Simulation summary

Crystal  Space group  Case  Functional  Surface energy per unit area [J m⁻²]
Ta$_3$Al$_2$  P4/mbm  (100) surface plane, film thickness 6.9 Å  EAM (force field)  1.1
LaCoSb$_2$  P4/nmm  (101) surface plane, film thickness 11.9 Å  DFT (PBEsol)  0.9